{"compound": "Cu4NiTa", "space_group": "F-43m", "method": "SevenNet-l3i5 (machine-learned potential)", "volume per atom [Å³/atom]": 13}
{"compound": "Al3AgSc4", "space_group": "Pmmm", "method": "PET-OMAD-S (machine-learned potential)", "isotropic shear modulus μ (Hill approximation) [GPa]": 32.91, "Young's modulus (Voigt–Reuss–Hill average) [GPa]": 86.30, "Poisson's ratio (Hill)": 0.311, "isotropic aggregate VP [km/s]": 5.455, "S-wave velocity of the polycrystalline material [km/s]": 2.857, "elastic-constant Debye temperature TD [K]": 356.7}
{"compound": "Pb2ZrS5Se", "space_group": "P3m1", "system": "on the lattice of ZrSn2S5Se", "method": "HISS", "calculated band gap [eV]": 0.4}
{"compound": "BiYNa2O4", "space_group": "P2/m", "system": "at 7.5 GPa", "method": "PBEsol", "lowest q = 0 optical phonon frequency ν_opt (minus sign if imaginary) [1/cm]": 76.24, "average electronic part of the relative permittivity": 4.586, "long-wavelength refractive index n∞ averaged over polarisation directions": 2.142}
{"compound": "FeYB2O6", "space_group": "R-3", "method": "HISS", "remark": "not the ground state", "volume per atom [Å³/atom]": 10}
{"compound": "Cu3Au-type InMg3", "method": "rev-vdW-DF2", "volume per atom [Å³/atom]": 22}
{"compound": "Al2Ag2S2TeSe", "space_group": "P1", "method": "LAK", "remark": "doubtful: it includes the strain energy of another functional's geometry", "E_form [eV per atom]": -0.8}
{"compound": "Nb2GaC (niobium gallium carbide)", "space_group": "R-3m", "method": "HISS", "calculated band gap [eV]": 0.0}
{"compound": "CdHg2ZnTe3S", "space_group": "Pm", "method": "PBEsol+U", "remark": "doubtful: it includes the strain energy of another functional's geometry", "mixing energy relative to CdHg2ZnTe4 and CdHg2ZnS4 in the Amm2 structure [meV/atom]": 29.61}
{"compound": "SrPdP", "space_group": "P-6m2", "method": "HSE06", "volume per atom [Å³/atom]": 22}
{"compound": "BaSb2O4", "space_group": "R-3m", "method": "HSE06+D3", "calculated min. direct gap [eV]": 3.508}
{"compound": "stannite Cu2CdSnSe4", "space_group": "I-42m", "system": "+4.5% uniaxial strain along [001]", "method": "PBEsol", "ΔE vs. the undeformed cell [meV/atom]": 5.742, "σ (uniaxial, tension positive) [GPa]": 1.801}
{"compound": "Sn6SiGe5", "space_group": "Cm", "method": "MACE-MPA-0 (machine-learned potential)", "volume per atom [Å³/atom]": 29}
{"compound": "Zn4HgCdTe6", "space_group": "P3m1", "method": "LDA", "remark": "doubtful: it includes the strain energy of another functional's geometry", "E_form [eV per atom]": -0.3}
{"compound": "Al3InAs2Sb2", "space_group": "R3m", "method": "HSE06", "electron band mass [m0]": 0.09}
{"compound": "Ag2BeGeS4", "space_group": "I-4", "method": "PBEsol", "elastic-constant Debye temperature TD [K]": 285.8}